{"formula": "zinc-blende AlAs", "sg": "F4̄3m", "case": "Ge incorporated on the As sublattice (Ge_As), charge +1, 2 unpaired electrons, no free-carrier scattering, 1e20 defects/cm³", "xc": "PBEsol (partly with r²SCAN force constants) + T-matrix and Boltzmann transport", "remark": "the same calculation in r2SCAN missed its lab check on dopants that give free carriers; the defect's scattering is probably a little low; leaves out scattering by the defect's spin or reorientation; rough, as its electronic state depends on the k-points; sensitive to a small gap between the defect's levels", "drop in κ_lat at T = 300 K [%]": 53, "defect contribution to the thermal resistivity at 300 K [m K/kW]": 16}
{"formula": "SiH3CH3 adsorbed on Si-terminated PtSi(011) (axes b < a < c) precovered with 4.4 PF3 per nm²", "case": "1.58 nm² cell", "xc": "optB88-vdW//rev-vdW-DF2", "remark": "the same calculation in rev-vdW-DF2 missed its lab check on clean surfaces; the layer rearranges into a lower form than its reference; the search may have missed a lower arrangement of the layer", "ΔE_ads (negative for stable adsorption) [eV]": -0.47, "ΔE_ads relative to the clean surface (positive = weaker adsorption) [eV]": -0.09}
{"formula": "gas-phase dissociation Si(tBu)F₃ → SiF₃ + tBu", "xc": "CCSD(T)//ωB97X-D3(BJ)", "remark": "not checked against measurements", "BDE(0 K) [eV]": 3.98}
{"formula": "undercoordinated As with two Ga neighbours and one As neighbour near the Al₂O₃/GaAs(001) interface with an As-terminated GaAs", "case": "1.6 Å into the GaAs from interface 2, the lower As-terminated (001) face of GaAs against Al2O3, total charge 0, reaction: As-H + H′2 → As-H′ + HH′", "xc": "HSE06 hybrid DFT", "remark": "one path at one site in one model; an end point may not be fully relaxed; more than one step, with one saddle converged; not checked against measurements", "TS energy vs. isolated neutral passivated site + H₂(g) [eV]": 1.12}
{"formula": "Al on Ga's site with added F near the interface of amorphous HfO2 on amorphous InGaZnO4", "case": "2.9 Å into the amorphous InGaZnO4 from interface 1", "xc": "HISS", "remark": "one site in one model; a metastable level in HSE06; involves a charge at which the stack's own anions bond to each other; the same calculation in HSE06 missed its lab check", "+1/0 trap level above the valence band edge of amorphous InGaZnO₄ [eV]": 2.42}
{"formula": "HfZrO₄", "sg": "Pc", "case": "W-La pair (W_Hf–La_Zr), polar orthorhombic phase, Hf and Zr in alternate (001) planes, charge -1, spin 1, about C1 symmetry, nucleus: W with 7 O at 1.93 to 2.26 Å, part of the defect and with the most spin", "xc": "HSE06 hybrid DFT", "atomic spin population (Voronoi partitioning) [electrons]": 1.503, "PAW-sphere s spin population of the atom [electrons]": 0.071, "l = 1 component of the spin population in the atom's PAW sphere [electrons]": 0.006, "d-orbital spin population in the atom's PAW sphere [electrons]": 1.431, "N_f↑ − N_f↓ in the atom's PAW sphere [electrons]": 0.001}
{"formula": "hydroxylated (0001) surface of wurtzite ZnO with 5.6 bridging OH groups per nm²", "case": "surface Zn atom (bonded to H and 3 O; 1.2 Å below the adsorbate-free surface's top heavy atom) beside reacted trisilylamine (split into H8NSi3 (on O and Zn) and H (on Zn)), coverage 0.92 per nm²", "xc": "r²SCAN on r²SCAN+rVV10 geometries", "remark": "the slab has an unscreened polarization field; other products may be lower", "ground-state Bader charge of Zn [e]": 1.10, "q_Bader(Zn) with the core hole (hole charge included) [e]": 1.69}
{"formula": "tantalum-doped R3m InGaZnO₄ with a dopant concentration of 1.4×10²¹ cm⁻³ (11.1% of the zinc sites)", "case": "crystal with Ga and Zn in separate layers, periodic array of neutral dopants, at the undoped r2SCAN lattice, site symmetry m, no spin-orbit coupling", "xc": "r2SCAN meta-GGA", "remark": "not checked against measurements; another form is close in energy, and other methods may prefer it; one dopant per cell can't show mixed charge states", "number of conduction-band electrons per donor": 2}